Simulation summary

We ran PBE on ordered Ca0.5Sr0.5ZrO3 (P4/mmm) (at 3 GPa) and found that its effective mass of electrons is 0.51 m0. We ran PET-OMAD-S (machine-learned potential) on Pd7Ga3 intermetallic (C2/m) and found that its cell volume per atom is 14.4 Å^3/atom.